MgCu2 [Fd-3m]; RPBE+D3; density of states within about 0.2 eV of the Fermi energy: 0.412 states/eV per atom
rhombohedral W₄RuNi [R-3m, No. 166]; GGA-PBEsol; formation enthalpy: 0.8 eV per atom
trigonal TiTaW₂N₄ [P3m1, No. 156], pressure: 4.5 GPa; r²SCAN; density of states within about 0.2 eV of the Fermi energy: 0.477 states/eV per atom
rhombohedral Fe₄Co₃ [R-3m, No. 166], pressure: 2.5 GPa; GGA-PBE; dilatation ΔV/V: -1.310 %
trigonal RbAu₃Se₂ [P-3m1, No. 164], +1.2% biaxial strain parallel to (0001); HSE06@PBE; calculated Eg (direct): 2.377 eV
trigonal AsCuS₂ [P3m1, No. 156]; WC; average volume per atom: 18 Å3/atom
orthorhombic TiTaW₂ [Cmm2, No. 35]; GGA-PBE; formation enthalpy: 0.0 eV per atom
Ta3NbO10 [Cm], -1.5% biaxial strain in the (100) plane; PET-OMat-S (machine-learned potential); energy difference ΔE with respect to the unstrained lattice: 6.291 meV atom⁻¹; mean in-plane normal stress in the tension-positive convention: -4.052 GPa
iron diiodide, free-standing 2D crystal, uniaxial ε = +1% along the shortest lattice translation; GGA-PBEsol; work function φ: 4.9 eV
Y2AgGa [P4/mmm], at 6 GPa; GGA-PBE; average volume per atom: 22 Å3/atom
laffittite (AgHgAsS₃), under biaxial strain of +1.6% in the (010) plane, other dimensions fixed; SevenNet-0 (machine-learned potential); energy difference ΔE with respect to the unstrained lattice: 1.756 meV atom⁻¹; mean in-plane normal stress in the tension-positive convention: 0.708 GPa
MgLa2TiO6 [P4/mmm]; GGA-PBEsol; harmonic mean of the directional hole effective masses: 0.958 m0
tetragonal RuCo₂NiSi₈ [P4/mmm, No. 123], pressure: 6 GPa; GGA-PBEsol; calculated band gap: 0.0 eV
rhombohedral ordered Mg₀.₂₅Cd₀.₁₂₅Zn₀.₆₂₅O [R3m, No. 160], -0.75% biaxial strain parallel to (0001); GGA-PBE; energy difference ΔE with respect to the unstrained lattice: 1.309 meV atom⁻¹; mean in-plane normal stress in the tension-positive convention: -1.629 GPa
Al4SbAs3 [P3m1]; LDA; harmonic mean of the directional hole effective masses: 0.269 m0; shear modulus (VRH average): 38.21 GPa; Young's modulus (Voigt–Reuss–Hill average): 96.64 GPa; C11: 124.5 GPa; C12: 45.24 GPa
trigonal SnWSeTe₃ [P3m1, No. 156], pressure: 1 GPa; LDA; average volume per atom: 26 Å3/atom